Computed values

Task: estimate the DFT (r2SCAN) result for intermetallic Hf5GaSn3 in P6_3/mcm, no. 193.
Answer: electronic density of states at the Fermi level N(E_F) 0.53 per eV per atom

Q: What does DFT (r2SCAN) give for intermetallic Pd4Ga3 in R-3, no. 148?
A: The electronic density of states at the Fermi level N(E_F) is 0.31 per eV per atom.

Task: estimate the DFT (r2SCAN) result for Ce5N4F in C2/m, no. 12.
Answer: electronic density of states at the Fermi level N(E_F) 0.54 per eV per atom

Task: estimate the DFT (r2SCAN) result for intermetallic ScNi4Bi in F-43m, no. 216.
Answer: electronic density of states at the Fermi level N(E_F) 1.01 per eV per atom

Task: estimate the DFT (r2SCAN) result for Eu2Ge (europium germanide) in Pnma, no. 62.
Answer: electronic density of states at the Fermi level N(E_F) 0.22 per eV per atom

Task: estimate the DFT (r2SCAN) result for CaPd6Sn in P-6m2.
Answer: electronic density of states at the Fermi level N(E_F) 0.26 per eV per atom

Q: What does DFT (r2SCAN) give for intermetallic YFeCo2 in R-3m, no. 166?
A: The electronic density of states at the Fermi level N(E_F) is 0.63 per eV per atom.

Q: What does DFT (r2SCAN) give for intermetallic LaCu9Zn3 in C2/m, no. 12?
A: The electronic density of states at the Fermi level N(E_F) is 0.44 per eV per atom.